Computed values

Q: What does r2SCAN+rVV10 give for CuIn3P2Te2 (P-4m2) (at 300 K)?
A: The lattice thermal conductivity (k_L) is 11 W/m-K, the lattice contribution to thermal conductivity in the isotopically pure limit is 11 W/m-K, the lattice thermal conductivity at a crystallite size of 100 nm is 4.9 W/m-K, the phonon thermal diffusivity is 7.7 mm²/s, the isochoric heat capacity per unit volume is 1.41 MJ/(m³ K) and the specific-heat-weighted anharmonic phonon linewidth in percent of frequency is 0.79.

Task: estimate the r²SCAN result for triclinic Na2KP3O9 (P-1, No. 2) (T/K = 300).
Answer: lattice thermal conductivity (κ_l) along [100] 1.2 W/m-K, κ_L along b 1.0 W/m-K and c-axis lattice thermal conductivity 1.1 W/m-K

Task: estimate the r2SCAN+rVV10 result for Ba3OTe2 (Pnma) (at 600 K).
Answer: lattice thermal conductivity (κ_l) along [100] 0.53 W/m-K, κ_L along b 0.92 W/m-K and c-axis lattice thermal conductivity 0.50 W/m-K

Task: estimate the r2SCAN+U result for orthorhombic VUO5 (Pbcm, No. 57) (T/K = 600).
Answer: lattice thermal conductivity (k_L) 3.4 W/m-K, lattice contribution to thermal conductivity in the isotopically pure limit 3.4 W/m-K, lattice thermal conductivity at a crystallite size of 100 nm 3.0 W/m-K, phonon thermal diffusivity 1.2 mm²/s, isochoric heat capacity per unit volume 2.90 MJ/(m³ K) and specific-heat-weighted anharmonic phonon linewidth in percent of frequency 5.9

Task: estimate the r²SCAN result for monoclinic Cd2P3I (C2/c, No. 15) (T/K = 300).
Answer: lattice thermal conductivity (κ_l) along [100] 2.3 W/m-K, κ_L along b 2.2 W/m-K and c-axis lattice thermal conductivity 2.8 W/m-K

Task: estimate the r²SCAN result for kyanite (Al2SiO5) (T/K = 600).
Answer: lattice thermal conductivity (k_L) 11 W/m-K, lattice contribution to thermal conductivity in the isotopically pure limit 11 W/m-K, lattice thermal conductivity at a crystallite size of 100 nm 7.8 W/m-K, phonon thermal diffusivity 2.7 mm²/s, isochoric heat capacity per unit volume 3.89 MJ/(m³ K) and specific-heat-weighted anharmonic phonon linewidth in percent of frequency 1.9

Q: What does r²SCAN give for tetragonal Sc2Nd2BaO7 (P42/mnm, No. 136) (T/K = 600)?
A: The lattice thermal conductivity (κ_l) along [100] is 2.4 W/m-K, the κ_L along b is 2.4 W/m-K and the c-axis lattice thermal conductivity is 2.3 W/m-K.

Task: estimate the r2SCAN+U result for rhombohedral MoLa3O6 (R-3, No. 148) (T/K = 300).
Answer: lattice thermal conductivity (k_L) 6.9 W/m-K, lattice contribution to thermal conductivity in the isotopically pure limit 6.9 W/m-K, lattice thermal conductivity at a crystallite size of 100 nm 3.8 W/m-K, phonon thermal diffusivity 3.3 mm²/s, isochoric heat capacity per unit volume 2.12 MJ/(m³ K) and specific-heat-weighted anharmonic phonon linewidth in percent of frequency 2.0

Task: estimate the r²SCAN result for tetragonal Ni4ZrHf2Sb4 (I-42m, No. 121) (T/K = 600).
Answer: lattice thermal conductivity (k_L) 4.1 W/m-K, lattice contribution to thermal conductivity in the isotopically pure limit 4.2 W/m-K, lattice thermal conductivity at a crystallite size of 100 nm 2.8 W/m-K, phonon thermal diffusivity 2.0 mm²/s, isochoric heat capacity per unit volume 2.05 MJ/(m³ K) and specific-heat-weighted anharmonic phonon linewidth in percent of frequency 1.6

Q: What does r²SCAN give for cubic Al8SbAs7 (F-43m, No. 216) (T/K = 600)?
A: The lattice thermal conductivity (k_L) is 24 W/m-K, the lattice contribution to thermal conductivity in the isotopically pure limit is 24 W/m-K, the lattice thermal conductivity at a crystallite size of 100 nm is 9.9 W/m-K, the phonon thermal diffusivity is 14 mm²/s, the isochoric heat capacity per unit volume is 1.70 MJ/(m³ K) and the specific-heat-weighted anharmonic phonon linewidth in percent of frequency is 0.79.

Q: What does r2SCAN+U give for rhombohedral MnCoLa2O6 (T/K = 300)?
A: The lattice thermal conductivity (κ_l) along [100] is 2.2 W/m-K, the κ_L along b is 2.2 W/m-K and the c-axis lattice thermal conductivity is 2.6 W/m-K.

Task: estimate the r2SCAN+rVV10 result for monoclinic YCl3 (C2/m, No. 12) (T/K = 300).
Answer: lattice thermal conductivity (k_L) 1.0 W/m-K, lattice contribution to thermal conductivity in the isotopically pure limit 1.0 W/m-K, lattice thermal conductivity at a crystallite size of 100 nm 0.88 W/m-K, phonon thermal diffusivity 0.78 mm²/s, isochoric heat capacity per unit volume 1.30 MJ/(m³ K) and specific-heat-weighted anharmonic phonon linewidth in percent of frequency 3.8

Task: estimate the r2SCAN+rVV10 result for monoclinic AlLaTe3 (C2/m, No. 12) (T/K = 600).
Answer: lattice thermal conductivity (κ_l) along [100] 0.78 W/m-K, κ_L along b 0.85 W/m-K and c-axis lattice thermal conductivity 0.88 W/m-K

Q: What does r²SCAN give for orthorhombic Tb2GeB2O8 (Pbcn, No. 60) (T/K = 300)?
A: The lattice thermal conductivity (k_L) is 6.0 W/m-K, the lattice contribution to thermal conductivity in the isotopically pure limit is 6.1 W/m-K, the lattice thermal conductivity at a crystallite size of 100 nm is 3.8 W/m-K, the phonon thermal diffusivity is 2.4 mm²/s, the isochoric heat capacity per unit volume is 2.53 MJ/(m³ K) and the specific-heat-weighted anharmonic phonon linewidth in percent of frequency is 1.1.

Q: What does r²SCAN give for orthorhombic InSbS4 (Imma, No. 74) (T/K = 300)?
A: The lattice thermal conductivity (κ_l) along [100] is 5.7 W/m-K, the κ_L along b is 4.7 W/m-K and the c-axis lattice thermal conductivity is 4.3 W/m-K.

Task: estimate the r²SCAN result for monoclinic IrSiSe (P21/c, No. 14) (T/K = 300).
Answer: lattice thermal conductivity (k_L) 25 W/m-K, lattice contribution to thermal conductivity in the isotopically pure limit 25 W/m-K, lattice thermal conductivity at a crystallite size of 100 nm 10 W/m-K, phonon thermal diffusivity 12 mm²/s, isochoric heat capacity per unit volume 2.11 MJ/(m³ K) and specific-heat-weighted anharmonic phonon linewidth in percent of frequency 0.40